First-principles data

According to DD-PBE0 on HSE06 geometries, a Hg$_\text{Ga}$ center in wurtzite gallium mononitride [P6$_3$mc] (charge +1, spin 1, about Cs symmetry, nucleus: Ga with 4 N at 1.93 to 1.97 Å, 1.97 Å from the atom with the most spin) (remark: the isotropic part lacks core polarization) has an A$_{iso}$(⁶⁹Ga) of -37.3 MHz and a ⁶⁹Ga anisotropic hyperfine parameter b (A∥ = a + 2b) of 1.03 MHz. At the HSE06 level, N on O's site next to Zn on Ga's site in beta-Ga2O3 [C2/m] (charge +2, spin 1, on the Ga site with 4 O at a mean 1.84 Å and the O site with 3 Ga at a mean 1.91 Å, about C1 symmetry, nucleus: Ga with 5 O at 1.89 to 2.05 Å, 3.05 Å from the atom with the most spin) (remark: the ground state is unsure; the isotropic part lacks core polarization) shows an A$_{iso}$(⁶⁹Ga) of 7.54 MHz and a ⁶⁹Ga anisotropic hyperfine parameter b (A∥ = a + 2b) of 1.82 MHz.